We ran r2SCAN+rVV10 on the reaction Si-CH3 + CH3OH → Si-OCH3 + CH4 of one molecule with one Si-CH3 bond in a-SiC:H (42 at.% H, Si40C44H60) (a single representative Si–C bond, 1.86 Å, whose attacked Si has 4 C nearest neighbours and whose leaving C has 3 H and 1 Si at angles of 107°, 113° and 114° to it, after the reaction step) (remark: the glass is a bond-switching model) and found that its distance between the attacked Si and the O of the molecule is 1.64 Å.